Calculated properties

Q: What does HSE06 hybrid DFT give for the (010) surface plane of β-NaFeO2-type cadmium germanium nitride (t_film = 3.4 Å)?
A: The computed smallest direct gap is 2.615 eV.